DFT results

Formula	Space group	System	Functional	Remark	min. internuclear distance [Å]
Nb4Ru5Co	C2/m	-	r²SCAN	-	2.580
CaLaCuTe3	P21/m	-	HSE06	-	2.684
Au6In2Sn	C2/m	-	r²SCAN	-	2.795
Fe3Ir8	C2/m	-	PBEsol	-	2.615
Cs2CdAsH	P21/m	-	HSE06	-	1.894
Pd8AuIn2	C2/m	-	r²SCAN	-	2.697
Fe5Pt4Pd	P2/m	-	PBEsol	-	2.637
AgCuF3(1 0 0)	Pnma	5.5 Å thick film	PBEsol	doubtful: the cells may differ in a second way, such as a distortion that only some of them made, so their differences needn't come from the stated change	1.828
VWGe4	C2/m	-	r²SCAN	-	2.642
YSc2Hf3N6	C2/m	-	r²SCAN	-	2.204
ordered In0.5Al0.5Se	Cc	-	PBEsol	-	2.377
AgAl	C2/m	-	r²SCAN	-	2.656
Ba2SbSnP	P21/m	-	HSE06	-	2.563
Sr3Pd2Sn3	C2/m	-	PBEsol	-	2.662
YSc5P6	C2/m	-	r²SCAN	-	2.633
CsZnBr3	C2/m	-	HSE06	-	2.376